{"compound": "SrZrPd4Si4", "space_group": "#99", "method": "DFT (LDA)", "electronic DOS in a window of about ±0.2 eV centered on the Fermi energy [states/eV per atom]": 0.534}
{"compound": "alpha-nickel(II) sulfide", "space_group": "#194", "method": "DFT (LDA)", "electronic DOS in a window of about ±0.2 eV centered on the Fermi energy [states/eV per atom]": 0.619, "average v_F [10⁵ m/s]": 3.696}